Computed values

compound, system, theory, remark, C_Q (e²qQ/h) of ⁷¹Ga [MHz]
amorphous In-Ga-O with In:Ga = 1:1, "Ga atom (bonded to 4 O; 3.04 Å from the defect) at an O vacancy (charge 0; the missing O was bonded to 3 In and 1 Ga; nearest metals In at 1.7 Å, Ga at 1.8 Å, In at 2.2 Å, In at 2.6 Å and Ga at 3.0 Å)", LAK on r2SCAN geometries, "such values missed their lab check; a learned potential made the glass; the sign means little, as η is near 1", -25.2